DFT results

Q: What does SevenNet-l3i5+D3(BJ) (machine-learned potential) give for C6HI2N3O6 in C2?
A: The shear modulus (Hill average) is 4.97 GPa, the Young's modulus (Hill average) is 13.30 GPa and the Poisson's ratio (Hill average) is 0.340.

Q: What does SevenNet-0 (machine-learned potential) give for SrB2O3F2 in P31m?
A: The shear modulus (Hill average) is 50.26 GPa, the Young's modulus (Hill average) is 121.7 GPa, the elastic constant C11 is 208.0 GPa, the elastic constant C12 is 60.32 GPa, the elastic constant C13 is 18.31 GPa and the elastic constant C33 is 90.05 GPa.

Task: estimate the EAM (force field) result for Pt5Ni4Au in P4/mmm.
Answer: shear modulus (Hill average) 48.90 GPa, Young's modulus (Hill average) 136.1 GPa, elastic constant C11 303.1 GPa, elastic constant C12 163.5 GPa, elastic constant C13 191.6 GPa and elastic constant C33 211.4 GPa

Q: What does PET-OMat-S (machine-learned potential) give for Ti2MnIr2PdIn2 in P-4m2?
A: The shear modulus (Hill average) is 55.51 GPa, the Young's modulus (Hill average) is 150.2 GPa, the elastic constant C11 is 257.0 GPa, the elastic constant C12 is 96.74 GPa, the elastic constant C13 is 155.5 GPa and the elastic constant C33 is 199.2 GPa.

Task: estimate the r2SCAN+D3(BJ) result for C6H14N2O10 in P-1.
Answer: shear modulus (Hill average) 8.54 GPa, Young's modulus (Hill average) 22.39 GPa and Poisson's ratio (Hill average) 0.311

Q: What does MACE-MPA-0 (machine-learned potential) give for Ag2In2SnSb in R3m?
A: The shear modulus (Hill average) is 8.94 GPa, the Young's modulus (Hill average) is 25.23 GPa, the elastic constant C11 is 54.06 GPa, the elastic constant C12 is 38.38 GPa, the elastic constant C13 is 45.11 GPa and the elastic constant C33 is 61.88 GPa.

Task: estimate the SevenNet-l3i5 (machine-learned potential) result for Ti2CoPd3Ge3 in Amm2.
Answer: shear modulus (Hill average) 40.67 GPa, Young's modulus (Hill average) 112.4 GPa, Poisson's ratio (Hill average) 0.382, longitudinal speed of sound in a polycrystal 5.052 km/s, transverse speed of sound in a polycrystal 2.211 km/s and elastic Debye temperature 299.1 K

Task: estimate the PET-OMat-S (machine-learned potential) result for CdHg2Zn2Se5 in R3m.
Answer: shear modulus (Hill average) 17.87 GPa, Young's modulus (Hill average) 47.52 GPa, elastic constant C11 68.79 GPa, elastic constant C12 35.17 GPa, elastic constant C13 31.49 GPa and elastic constant C33 85.66 GPa

Task: estimate the PET-OMat-S (machine-learned potential) result for Ti3NbCu2 in P4/mmm.
Answer: shear modulus (Hill average) 22.92 GPa, Young's modulus (Hill average) 64.71 GPa, elastic constant C11 137.9 GPa, elastic constant C12 133.4 GPa, elastic constant C13 102.6 GPa and elastic constant C33 147.3 GPa

Task: estimate the GGA-PBEsol result for GdTlS2 in R-3m.
Answer: shear modulus (Hill average) 27.69 GPa, Young's modulus (Hill average) 70.05 GPa, elastic constant C11 87.87 GPa, elastic constant C12 25.80 GPa, elastic constant C13 33.76 GPa and elastic constant C33 84.94 GPa

Q: What does GGA-PBEsol give for Ga2In4AsSb5 in Pmm2?
A: The shear modulus (Hill average) is 23.08 GPa, the Young's modulus (Hill average) is 59.47 GPa, the Poisson's ratio (Hill average) is 0.288, the Vickers hardness (empirical estimate) is 3.485 GPa, the longitudinal speed of sound in a polycrystal is 3.708 km/s and the transverse speed of sound in a polycrystal is 2.022 km/s.

Task: estimate the GGA-PBEsol result for tricalcium silicate (Ca3SiO5) in I4/mcm.
Answer: shear modulus (Hill average) 63.81 GPa, Young's modulus (Hill average) 158.9 GPa, elastic constant C11 171.0 GPa, elastic constant C12 48.10 GPa and elastic constant C13 78.02 GPa
Experimentally, Ca3SiO5 (phase not stated) has a Young's modulus of 135 GPa.

Task: estimate the MACE-MPA-0 (machine-learned potential) result for BaLuMn2O6 in P4/mmm.
Answer: shear modulus (Hill average) 86.55 GPa, Young's modulus (Hill average) 220.5 GPa, elastic constant C11 274.5 GPa, elastic constant C12 123.3 GPa, elastic constant C13 97.58 GPa and elastic constant C33 279.4 GPa

Task: estimate the GFN1-xTB (tight binding) result for InGa2AuP4 in P-42m.
Answer: shear modulus (Hill average) 19.34 GPa, Young's modulus (Hill average) 53.31 GPa, elastic constant C11 82.95 GPa, elastic constant C12 67.30 GPa, elastic constant C13 63.39 GPa and elastic constant C33 104.4 GPa

Q: What does SevenNet-l3i5 (machine-learned potential) give for SrMg5 in P6/mmm?
A: The shear modulus (Hill average) is 13.61 GPa, the Young's modulus (Hill average) is 35.35 GPa, the elastic constant C11 is 43.24 GPa, the elastic constant C12 is 21.42 GPa, the elastic constant C13 is 20.34 GPa and the elastic constant C33 is 54.22 GPa.

Task: estimate the SevenNet-l3i5 (machine-learned potential) result for Ti6C3N2 in C2/m.
Answer: shear modulus (Hill average) 138.1 GPa, Young's modulus (Hill average) 342.5 GPa, Poisson's ratio (Hill average) 0.240, longitudinal speed of sound in a polycrystal 9.113 km/s, transverse speed of sound in a polycrystal 5.330 km/s and elastic Debye temperature 793.5 K

Task: estimate the PET-OMat-S (machine-learned potential) result for FePtNiSi3 in Pmm2.
Answer: shear modulus (Hill average) 17.93 GPa, Young's modulus (Hill average) 51.95 GPa, Poisson's ratio (Hill average) 0.449, longitudinal speed of sound in a polycrystal 4.963 km/s, transverse speed of sound in a polycrystal 1.509 km/s and elastic Debye temperature 213.2 K

Q: What does SevenNet-l3i5 (machine-learned potential) give for ordered Mg0.25Hg0.75Se in Pc?
A: The shear modulus (Hill average) is 13.17 GPa, the Young's modulus (Hill average) is 35.79 GPa, the highest zone-centre vibration of the computed cell is 255.1 cm⁻¹, the energy relative to the I-42m order is -3.428 meV/atom, the Poisson's ratio (Hill average) is 0.359 and the longitudinal speed of sound in a polycrystal is 3.029 km/s.

Task: estimate the PET-OMat-S (machine-learned potential) result for Mn3GeTe4 in I-42m (remark: not the ground state).
Answer: shear modulus (Hill average) 10.55 GPa, Young's modulus (Hill average) 27.88 GPa, elastic constant C11 39.01 GPa, elastic constant C12 19.32 GPa, elastic constant C13 19.72 GPa and elastic constant C33 38.72 GPa

Q: What does SevenNet-0 (machine-learned potential) give for V4N in Pm-3m (on the lattice of Mn4N)?
A: The shear modulus (Hill average) is 71.62 GPa, the Young's modulus (Hill average) is 205.6 GPa, the elastic constant C11 is 704.0 GPa, the elastic constant C12 is 444.4 GPa, the elastic constant C44 is 47.01 GPa and the Poisson's ratio (Hill average) is 0.435.

Task: estimate the SevenNet-l3i5 (machine-learned potential) result for CsNdO2 in R-3m.
Answer: shear modulus (Hill average) 35.36 GPa, Young's modulus (Hill average) 90.96 GPa, elastic constant C11 153.8 GPa, elastic constant C12 53.38 GPa, elastic constant C13 29.43 GPa and elastic constant C33 117.5 GPa

Task: estimate the rev-vdW-DF2 result for TiPtS3Se in Pm.
Answer: shear modulus (Hill average) 25.83 GPa, Young's modulus (Hill average) 64.17 GPa and Poisson's ratio (Hill average) 0.242

Q: What does GGA-PBEsol give for ScRh in P4/mmm?
A: The shear modulus (Hill average) is 60.86 GPa, the Young's modulus (Hill average) is 161.3 GPa, the Poisson's ratio (Hill average) is 0.325, the longitudinal speed of sound in a polycrystal is 5.563 km/s, the transverse speed of sound in a polycrystal is 2.831 km/s and the elastic Debye temperature is 373.5 K.
In the lab, ScRh (CsCl type, Pm-3m) shows a Debye temperature of 409 K (calorimetric, extrapolated to 0 K).

Task: estimate the SevenNet-0 (machine-learned potential) result for Lu2BiO2 in I4/mmm.
Answer: shear modulus (Hill average) 20.98 GPa, Young's modulus (Hill average) 57.92 GPa, elastic constant C11 139.8 GPa, elastic constant C12 113.1 GPa, elastic constant C13 53.03 GPa and elastic constant C33 80.31 GPa

Task: estimate the MACE-MPA-0 (machine-learned potential) result for PtZn7Cd in Fmm2.
Answer: shear modulus (Hill average) 19.52 GPa, Young's modulus (Hill average) 54.32 GPa, Poisson's ratio (Hill average) 0.392, longitudinal speed of sound in a polycrystal 3.446 km/s, transverse speed of sound in a polycrystal 1.455 km/s and elastic Debye temperature 197.3 K

Task: estimate the PET-OMAD-S (machine-learned potential) result for Ag8Sn in I4/mmm.
Answer: shear modulus (Hill average) 32.14 GPa, Young's modulus (Hill average) 87.50 GPa, elastic constant C11 153.6 GPa, elastic constant C12 68.33 GPa, elastic constant C13 90.45 GPa and elastic constant C33 139.9 GPa

Q: What does PET-OMat-S (machine-learned potential) give for Ga2Sb2Te5Se in P1?
A: The shear modulus (Hill average) is 10.21 GPa, the Young's modulus (Hill average) is 25.34 GPa, the Poisson's ratio (Hill average) is 0.241, the longitudinal speed of sound in a polycrystal is 2.386 km/s, the transverse speed of sound in a polycrystal is 1.394 km/s and the elastic Debye temperature is 141.0 K.

Q: What does SevenNet-l3i5 (machine-learned potential) give for HfZr4C4N in I4/mmm?
A: The shear modulus (Hill average) is 144.9 GPa, the Young's modulus (Hill average) is 359.9 GPa, the elastic constant C11 is 413.0 GPa, the elastic constant C12 is 157.4 GPa, the elastic constant C13 is 119.5 GPa and the elastic constant C33 is 469.9 GPa.

Q: What does PET-OMat-S (machine-learned potential) give for Cs3TaSe3Te in Cmc21?
A: The shear modulus (Hill average) is 4.64 GPa, the Young's modulus (Hill average) is 12.17 GPa, the Poisson's ratio (Hill average) is 0.311, the longitudinal speed of sound in a polycrystal is 1.969 km/s, the transverse speed of sound in a polycrystal is 1.030 km/s and the elastic Debye temperature is 96.60 K.

Q: What does r2SCAN meta-GGA give for MgO in Fm-3m?
A: The shear modulus (Hill average) is 135.6 GPa, the Young's modulus (Hill average) is 321.9 GPa, the elastic constant C11 is 320.5 GPa, the elastic constant C12 is 96.36 GPa and the elastic constant C44 is 154.1 GPa.
Experimentally, it has a shear modulus of 130 GPa (periclase, 298 K), a Young's modulus of 320 GPa (cubic), a C11 of 293 GPa (single crystal), a C12 of 93 GPa (periclase, single crystal, 298 K) and a C44 of 156.13 GPa (single crystal, 298 K).

Q: What does PET-OMat-S (machine-learned potential) give for AgZn2InSe4 in Pm?
A: The shear modulus (Hill average) is 18.03 GPa, the Young's modulus (Hill average) is 48.02 GPa, the Poisson's ratio (Hill average) is 0.332, the longitudinal speed of sound in a polycrystal is 3.680 km/s, the transverse speed of sound in a polycrystal is 1.847 km/s and the elastic Debye temperature is 207.4 K.

Task: estimate the PET-OMAD-S (machine-learned potential) result for La4SbP2Te in P2/m.
Answer: shear modulus (Hill average) 23.34 GPa, Young's modulus (Hill average) 62.12 GPa, Poisson's ratio (Hill average) 0.331, longitudinal speed of sound in a polycrystal 3.925 km/s, transverse speed of sound in a polycrystal 1.973 km/s and elastic Debye temperature 212.0 K